First-principles data

At the r²SCAN level, Ca$_{3}$Mg$_{2}$Cu$_{7}$ (R$\bar{3}$m) shows a first-neighbor distance r(Cu–Cu) of 2.54 Å, a first-neighbor distance r(Mg–Cu) of 2.65 Å, a first-neighbor distance r(Ca–Cu) of 3.02 Å and a first-neighbor distance r(Ca–Mg) of 3.10 Å.